r²SCAN gives monoclinic TiO₂ (space group C2/m) (using the ZrO₂ cell parameters) (remark: doubtful: a control may not isolate what it is meant to, or may not be quite as described) a hole effective mass (harmonic mean over directions) of 2.200 m0. Experimentally, unstrained TiO2 (anatase, I41/amd) has a hole mass of 0.8 m_e.

GGA-PBEsol predicts that tetragonal Sc₂AgCuCl₈ (space group P4̄) (biaxially strained by +4.5% in the (110) plane, cell otherwise fixed) (remark: doubtful) has a hole effective mass (harmonic mean over directions) of 7.468 m0.

LDA gives tetragonal ordered CsSnCl₁.₅Br₁.₅ (space group P4mm) ((110)-plane biaxial strain: +0.8%) a hole effective mass (harmonic mean over directions) of 0.180 m0.

SCAN predicts that monoclinic ordered In₀.₂₅Al₀.₇₅N (space group Cm) (using the GaAl₃N₄ cell parameters) has a hole effective mass (harmonic mean over directions) of 0.747 m0.

optB86b-vdW gives hexagonal K₄PCl (space group P6̄m2) (remark: doubtful) a hole effective mass (harmonic mean over directions) of 1.725 m0.

GGA-PBE gives rhombohedral MgAl₂O₄ (space group R3m) ((0001)-plane biaxial strain: -1.5%) a hole effective mass (harmonic mean over directions) of 1.584 m0, a ΔE vs. the undeformed cell of 6.192 meV per atom and an average in-plane stress (tensile positive) of -6.661 GPa.

r²SCAN+rVV10 gives rhombohedral ordered W₀.₅Mo₀.₅S₂ (space group R3m) a hole effective mass (harmonic mean over directions) of 0.627 m0.

GGA-PBEsol predicts that Pb2ZrTiO6 (space group I4/m) (+1.5% biaxial strain in the (001) plane) has a hole effective mass (harmonic mean over directions) of 0.628 m0, a ΔE vs. the undeformed cell of 4.997 meV per atom and an average in-plane stress (tensile positive) of 4.142 GPa.

optB88-vdW predicts that monoclinic ordered WSe₀.₂₅S₁.₇₅ (space group Cm) (biaxially strained by -3% in the (100) plane, cell otherwise fixed) has a hole effective mass (harmonic mean over directions) of 0.809 m0.

r²SCAN predicts that Hf2N2Se (space group P-3m1) (on the lattice of Hf2N2S) has a hole effective mass (harmonic mean over directions) of 0.408 m0, a Voigt–Reuss–Hill shear modulus of 104.6 GPa, a VRH-averaged elastic modulus E of 269.6 GPa, a second-order elastic constant C11 of 345.2 GPa and a second-order elastic constant C12 of 180.1 GPa.

GGA-PBEsol predicts that monoclinic ordered Ge₀.₃₇₅Si₀.₆₂₅ (space group Cm) has a hole effective mass (harmonic mean over directions) of 0.167 m0.

PBE+D3 predicts that monoclinic GeSi₂N₄ (space group P2₁/m) has a hole effective mass (harmonic mean over directions) of 1.118 m0.

GGA-PBE gives orthorhombic ordered InP₀.₈As₀.₂ (space group Imm2) (remark: doubtful: the gap is so narrow that the bands may be inverted) a hole effective mass (harmonic mean over directions) of 0.063 m0.

GGA-PBE gives Ca2TiSnO6 (space group P4/mmm) a hole effective mass (harmonic mean over directions) of 1.164 m0.

GGA-PBEsol predicts that Sr2HfSnO6 (space group C2/m) (at 8 GPa) (remark: doubtful) has a hole effective mass (harmonic mean over directions) of 2.076 m0.

PBE+D3(BJ) predicts that trigonal ordered WSe₁.₅Te₀.₅ (space group P3m1) (biaxially strained by +2% in the (0001) plane, cell otherwise fixed) has a hole effective mass (harmonic mean over directions) of 0.857 m0, a ΔE vs. the undeformed cell of 10.74 meV per atom and an average in-plane stress (tensile positive) of 4.022 GPa.